First-principles data

## ordered Hf0.75Zr0.25Se2 (space group No. 12), nanosheet, 1L nanosheet
PBE0@PBE results
valence band maximum below the vacuum level: 6.37 eV

## ordered In0.75Ga0.25Se (space group No. 156), neutral indium on the gallium site, 32-atom host supercell, chemical potentials taken from the elemental phases
MACE-MPA-0+D3(BJ) (machine-learned potential) results
defect formation enthalpy ΔH_f: 0.08 eV

## InP, film with its surfaces parallel to the (110) planes, t ≈ 8 Å, outermost In atoms replaced with Al
AM05 results
electron work function: 4.93 eV

## CdCl2 (space group P-3m1)
vdW-DF-C09 results
bulk modulus B_0: 26 GPa

## AlAs4BGa2 (space group No. 156), (11-20) surface plane, 9.6 Å thick
r2SCAN meta-GGA results
remark: doubtful: it includes the strain energy of another functional's geometry
surface energy γ: 0.47 J/m^2

## Mo (space group Im-3m), (110) surface, 8.8 Å film
MEAM (force field) results
surface energy γ: 2.84 J/m^2
observed: Mo (Im-3m): mean surface energy = 1.96 J/m² (solid at melting point)

## Ag3O4V (space group No. 2), nitrogen-on-oxygen substitution (3-fold site), sublattice concentration 1/16
DFT (PBEsol) results
calculated widest gap in the density of states around E_F: 0.825 eV
calculated gap between the highest occupied and lowest unoccupied levels: 0.000 eV

## Al2Ga5Sb7 (space group No. 44), neutral antimony vacancy defect (site 4 of 4), 28-atom host supercell, chemical potentials taken from the elemental phases
DFT (PBEsol) results
defect formation enthalpy ΔH_f: 2.64 eV

## rhombohedral Ni3S2, (0001) surface plane, 7.1 Å thick
r2SCAN meta-GGA results
electronic DOS in a window of about ±0.2 eV centered on the Fermi energy: 0.971 states/eV per atom

## tetragonal AgO, neutral native oxygen interstitial, cell size N_atoms = 32
DFT (PBEsol) results
largest atomic shift in the host crystal: 0.886 Å

## ordered PbS0.8Se0.2 (space group No. 166)
DFT (PBEsol) results
cell volume per atom: 26.1 A^3/atom

## AgI (space group No. 119), tellurium-on-iodine substitution, +3% biaxial strain in the (001) plane, 1/16 doping
r2SCAN+D3(BJ) results
remark: doubtful: the moment doesn't fit the electron count, so bands are partly filled on this k-mesh
net magnetic moment of the simulation cell (spin only): 0.730 μB
highest spin moment of any atom: 0.129 μB

## trigonal Te (space group No. 154), neutral lattice vacancy, +1% biaxial (0001) strain, 27-atom supercell, elemental reference states
PBE+D3(BJ) results
remark: doubtful
defect formation enthalpy ΔH_f: 1.26 eV
observed: Te (P3121): vacancy formation energy = 0.8 eV (single crystal, approximate, from quenched-in acceptor concentration attributed to vacancies, quenching)

## GeSb2Se2Te2 (space group No. 160), nanosheet, 1L nanosheet
TPSS results
remark: doubtful
valence band maximum below the vacuum level: 4.65 eV

## Mg3S2Se2Zn (space group No. 123)
DFT (PBEsol) results
bulk modulus B_0: 76 GPa

## AsB3N2 (space group No. 44), (100) surface plane, 5.7 Å thick
MACE-MPA-0 (machine-learned potential) results
surface energy γ: -1.06 J/m^2